| Crystal | Symmetry | Case | Functional | Remark | Result |
|---|---|---|---|---|---|
| ordered Pt$_2$Ge$_{0.25}$Si$_{0.75}$ | P2/m | ε$_{biax}$ = -0.5% in the (001) plane | LDA | doubtful: it includes the strain energy of another functional's geometry | energy relative to the unstrained cell -0.430 meV/atom |
| BAs (boron monoarsenide) | P6$_3$/mmc | uniaxially strained by +4.5% along [11$\bar{2}$0] | LDA | - | lowest optical phonon at the zone centre (negative if imaginary) 29.35 cm⁻¹ |